Q: What does PBEsol give for Cu5S2Cl3 (C2) (wavelength: 555, thickness: 200)?
A: The colour coordinate a* is -9, the b* is 8, the chroma C* is 12, the solar absorptance α$_s$ (flat surface) is 68 %, the light transmittance τ$_v$ of a layer of thickness 200 nm under daylight illumination is 11 % and the width of the energy window where the principal components of Re ε differ in sign is 0.00 eV.

Task: estimate the PBEsol result for CaHfN$_3$Zr (No. 156) (wavelength: 555, thickness: 200).
Answer: colour coordinate a* -1, b* -18, chroma C* 18, solar absorptance α$_s$ (flat surface) 54 %, light transmittance τ$_v$ of a layer of thickness 200 nm under daylight illumination 9 % and width of the energy window where the principal components of Re ε differ in sign 0.17 eV

Q: What does PBEsol give for Ge$_5$Li$_{13}$Mg$_3$Pd$_5$Te$_3$ (No. 160) (wavelength: 633, thickness: 10)?
A: The colour coordinate a* is 3, the b* is -21, the chroma C* is 21, the solar absorptance α$_s$ (flat surface) is 48 %, the light transmittance τ$_v$ of a layer of thickness 10 nm under daylight illumination is 75 % and the width of the energy window where the principal components of Re ε differ in sign is 0.19 eV.

Q: What does r2SCAN give for LiN$_4$Zn$_5$ (No. 111) (wavelength: 633, thickness: 10)?
A: The colour coordinate a* is 10, the b* is -22, the chroma C* is 24, the solar absorptance α$_s$ (flat surface) is 67 %, the light transmittance τ$_v$ of a layer of thickness 10 nm under daylight illumination is 92 % and the width of the energy window where the principal components of Re ε differ in sign is 0.00 eV.

Task: estimate the r2SCAN result for N$_2$O$_9$Ti$_7$ (No. 12) (wavelength: 555, thickness: 200).
Answer: colour coordinate a* 15, b* -5, chroma C* 16, solar absorptance α$_s$ (flat surface) 64 %, light transmittance τ$_v$ of a layer of thickness 200 nm under daylight illumination 10 % and width of the energy window where the principal components of Re ε differ in sign 0.00 eV

Q: What does r2SCAN give for Cs3Ge (I-43m) (wavelength: 555, thickness: 200)?
A: The colour coordinate a* is 4, the b* is 0.0, the chroma C* is 4, the solar absorptance α$_s$ (flat surface) is 75 %, the light transmittance τ$_v$ of a layer of thickness 200 nm under daylight illumination is 5 % and the width of the energy window where the principal components of Re ε differ in sign is 0.00 eV.

Q: What does r2SCAN give for Ca4ZrN3 (P21/m) (wavelength: 633, thickness: 10)?
A: The colour coordinate a* is 5, the b* is -7, the chroma C* is 8, the solar absorptance α$_s$ (flat surface) is 61 %, the light transmittance τ$_v$ of a layer of thickness 10 nm under daylight illumination is 65 % and the width of the energy window where the principal components of Re ε differ in sign is 0.96 eV.

Task: estimate the r2SCAN+rVV10 result for Rb3Cu5Se5 (C2221) (wavelength: 633, thickness: 10).
Answer: colour coordinate a* 9, b* -14, chroma C* 17, solar absorptance α$_s$ (flat surface) 66 %, light transmittance τ$_v$ of a layer of thickness 10 nm under daylight illumination 96 % and width of the energy window where the principal components of Re ε differ in sign 1.51 eV

Q: What does PBEsol give for CuLi$_4$Si$_2$Zn (No. 115) (wavelength: 633, thickness: 10)?
A: The colour coordinate a* is -9, the b* is -14, the chroma C* is 17, the solar absorptance α$_s$ (flat surface) is 44 %, the light transmittance τ$_v$ of a layer of thickness 10 nm under daylight illumination is 46 % and the width of the energy window where the principal components of Re ε differ in sign is 0.00 eV.

Task: estimate the r2SCAN+rVV10 result for Li17Mg5Pd7Ge7Te4 (R3m) (wavelength: 633, thickness: 10).
Answer: colour coordinate a* 33, b* -18, chroma C* 37, solar absorptance α$_s$ (flat surface) 45 %, light transmittance τ$_v$ of a layer of thickness 10 nm under daylight illumination 84 % and width of the energy window where the principal components of Re ε differ in sign 0.03 eV

Q: What does PBEsol give for LiSe$_2$Zr (No. 141) (wavelength: 555, thickness: 200)?
A: The colour coordinate a* is 0.00, the b* is -6, the chroma C* is 6, the solar absorptance α$_s$ (flat surface) is 59 %, the light transmittance τ$_v$ of a layer of thickness 200 nm under daylight illumination is 1 % and the width of the energy window where the principal components of Re ε differ in sign is 0.72 eV.

Q: What does r2SCAN give for Cs6O (Fd-3m) (wavelength: 633, thickness: 10)?
A: The colour coordinate a* is 22, the b* is 28, the chroma C* is 35, the solar absorptance α$_s$ (flat surface) is 55 %, the light transmittance τ$_v$ of a layer of thickness 10 nm under daylight illumination is 94 % and the width of the energy window where the principal components of Re ε differ in sign is 0.00 eV.

Q: What does r2SCAN+rVV10 give for AgTe$_3$ (No. 229) (wavelength: 633, thickness: 10)?
A: The colour coordinate a* is -9, the b* is 30, the chroma C* is 31, the solar absorptance α$_s$ (flat surface) is 18 %, the light transmittance τ$_v$ of a layer of thickness 10 nm under daylight illumination is 54 % and the width of the energy window where the principal components of Re ε differ in sign is 0.00 eV.

Task: estimate the r2SCAN result for O$_{12}$Sr$_4$Ta$_3$Ti (No. 123) (wavelength: 633, thickness: 10).
Answer: colour coordinate a* 67, b* 32, chroma C* 74, solar absorptance α$_s$ (flat surface) 42 %, light transmittance τ$_v$ of a layer of thickness 10 nm under daylight illumination 96 % and width of the energy window where the principal components of Re ε differ in sign 0.00 eV

Task: estimate the r2SCAN result for Ca$_7$Nb$_8$O$_{24}$ (No. 6) (wavelength: 633, thickness: 10).
Answer: colour coordinate a* 38, b* -10, chroma C* 39, solar absorptance α$_s$ (flat surface) 56 %, light transmittance τ$_v$ of a layer of thickness 10 nm under daylight illumination 95 % and width of the energy window where the principal components of Re ε differ in sign 0.00 eV

Task: estimate the r2SCAN result for Sc17Ti18N36 (I-4m2) (wavelength: 633, thickness: 10).
Answer: colour coordinate a* -9, b* -8, chroma C* 12, solar absorptance α$_s$ (flat surface) 50 %, light transmittance τ$_v$ of a layer of thickness 10 nm under daylight illumination 69 % and width of the energy window where the principal components of Re ε differ in sign 0.00 eV